Calculated properties

Ga_As substitutional defect near the Al2O3/In0.5Ga0.5As(110) interface, interface 2 (Al2O3 at the lower (110) face of In0.5Ga0.5As), 9.1 Å into In0.5Ga0.5As, bonded to 2 Ga + 2 In | r2SCAN (remark: one site in one model; one charge is only metastable; the same calculation in HSE06 missed its lab check) | ε(+1/0) − E_VBM, In0.5Ga0.5As: -0.19 eV | ε(-1/-2) − E_VBM, In0.5Ga0.5As: 0.42 eV